First-principles data

* Al2O3 (alumina) (R3m, no. 160), ε_biax = +1.5% in the (0001) plane: LDA lowest optical-branch frequency at the BZ center (negative for an imaginary mode) 230.3 cm-1
* In3GaSe2S2 (P3m1, no. 156), at 6 GPa: PET-MAD-S 1.6+D3(BJ) (machine-learned potential) lowest optical-branch frequency at the BZ center (negative for an imaginary mode) 30.96 cm-1
* Ba2LaTaO6 (R-3): r2SCAN+rVV10 lowest optical-branch frequency at the BZ center (negative for an imaginary mode) 33.84 cm-1
* LiPbP (P4_2/mmc, no. 131): r2SCAN lowest optical-branch frequency at the BZ center (negative for an imaginary mode) -126.5 cm-1
* BN (boron nitride), 2D slab: r2SCAN+D3(BJ) lowest optical-branch frequency at the BZ center (negative for an imaginary mode) 828.9 cm-1
* AuCu2SbO4 (P2/m, no. 10): MACE-MPA-0 (machine-learned potential) lowest optical-branch frequency at the BZ center (negative for an imaginary mode) -96.34 cm-1
* tetradymite-type Sb2SeTe2 (R-3m), -0.8% biaxial strain in the (0001) plane: PET-OMat-S+D3(BJ) (machine-learned potential) lowest optical-branch frequency at the BZ center (negative for an imaginary mode) 46.95 cm-1
* ordered Si0.5Ge0.5 (P3m1, no. 156), at 2 GPa: PET-OMAD-S (machine-learned potential) lowest optical-branch frequency at the BZ center (negative for an imaginary mode) 57.17 cm-1
* HgZnSeTe (R3m): PBE lowest optical-branch frequency at the BZ center (negative for an imaginary mode) 22.79 cm-1
* Cd3In (Pm-3m, no. 221): r2SCAN lowest optical-branch frequency at the BZ center (negative for an imaginary mode) 56.37 cm-1
* vacancy-ordered double perovskite cesium tellurium iodide: PBEsol lowest optical-branch frequency at the BZ center (negative for an imaginary mode) 12.63 cm-1, mean electronic dielectric constant ε∞ 5.939, n_avg (long-wavelength limit, mean over directions) 2.437, extraordinary minus ordinary refractive index 0.000
* InAlPSb (Pmm2): r2SCAN lowest optical-branch frequency at the BZ center (negative for an imaginary mode) 72.57 cm-1
* SrHfSb2Te2 (P4mm): PBEsol lowest optical-branch frequency at the BZ center (negative for an imaginary mode) 51.16 cm-1
* HgCl (mercurous chloride) (I4/mmm, no. 139), lattice parameters set to HgBr values: r2SCAN+D3(BJ) lowest optical-branch frequency at the BZ center (negative for an imaginary mode) 38.51 cm-1
* Cd2AsI (P3m1, no. 156), shear strain of +3% between the [0001] and [1-100] directions: PET-OMAD-S+D3(BJ) (machine-learned potential) lowest optical-branch frequency at the BZ center (negative for an imaginary mode) 33.39 cm-1
* SnPb5Si2 (P3m1): PET-OMat-S (machine-learned potential) lowest optical-branch frequency at the BZ center (negative for an imaginary mode) 16.30 cm-1